Calculated properties

[r2SCAN+rVV10] BaIn2Te4 in P4/nbm, no. 125: volume per atom = 37.5 A^3/atom
[PBE] RuY2 in I4/mcm, no. 140, (211)-oriented surface: surface energy γ = 0.91 J m⁻²